Crystal & System & Functional & Remark & Transition-state energy relative to the adsorbed products [eV] \\
\hline
non-crystalline SiO₂ with free OH at an areal density of 1.4 nm⁻² & etch step (*O)SiF3 + HF(g) + NH3(g) → *OH + NH3(g) + SiF4(g) (HF breaking the last Si-O back bond, with NH3 as the proton's relay; once the site has reacted with 2 HF), surface Si with pre-reaction bonds to F of 1.56, 1.57 and 1.58 Å and to O of 1.59 Å, of which the 1.59 Å one breaks, lateral cell area 1.45 nm² & HSE06-D3(BJ)//r²SCAN+rVV10 with a CCSD(T) cluster correction & r2SCAN+rVV10 missed its lab check on barriers; a barrierless path may exist; a higher saddle may lie on the way; one patch of a glass that a learned potential made; one site of one small amorphous model; the product is barely a minimum; the saddle covers only a later part of the step; the saddle covers only part of the step; the surface is metastable, as it has a lower form & 0.03 \\